Calculated properties

Formula; Symmetry; Case; Method; Result
diamond (C); -; interstitial H complexed with a substitutional Mg dopant; r2SCAN; "transition level ε(+1/0) measured from the VBM 0.77 eV; transition level ε(0/-1) measured from the VBM 1.65 eV"
GeTaF7; P21; -; r2SCAN+rVV10; "exfoliation energy 24.1 meV/Å^2; exfoliation energy per atom 64 meV/atom; exfoliation energy without layer relaxation 34.8 meV/Å^2"